1. Rh₃Co (Pm3̄m): PBEsol+SOC net moment 0.68 μB per atom